DFT results

formula	space group	theory	calculated width of the largest electronic gap close to E_F [eV]	calculated gap between the highest occupied and lowest unoccupied levels [eV]
Pb7S2Se2Te3	C2/m	HSE06	0.928	0.928